Computed values

rutile (TiO2), Ag_Ti center, charge -2, spin 1/2, about C2h symmetry, nucleus: Ti with 6 O at 1.85 to 2.00 Å, 3.58 Å from the atom with the most spin, mean of 4 alike by PBEsol on HSE06 geometries (remark: hardly checked against measurements for such a metal) => ⁴⁷Ti isotropic hyperfine coupling constant 0.44 MHz, A_dip(⁴⁷Ti) (A∥ = A_iso + 2A_dip) -0.23 MHz
monoclinic HfO2 (P21/c, no. 14), S_O-Ti_Hf complex, charge -2, spin 1, on the O site with 3 Hf at a mean 2.08 Å, about C1 symmetry, nucleus: Ti with 6 O at 2.16 to 2.31 Å and 1 S at 2.33 Å, part of the defect and with the most spin by PBEsol on HSE06 geometries (remark: transition-metal guests' couplings missed their lab check; much of the isotropic part may be the PAW potential's error; the orbital term is left out, and may be large) => ⁴⁷Ti isotropic hyperfine coupling constant 25.1 MHz
hexagonal La2O3 (P-3m1, no. 164), Ti_La center, charge 0, spin 1/2, about Cs symmetry, nucleus: Ti with 4 O at 1.91 to 2.03 Å, part of the defect and with the most spin by r²SCAN on HSE06 geometries (remark: transition-metal guests' couplings missed their lab check; much of the isotropic part may be the PAW potential's error; the orbital term is left out, and may be large; in a test radical the isotropic part was over 25% off the all-electron value) => ⁴⁷Ti isotropic hyperfine coupling constant 25.4 MHz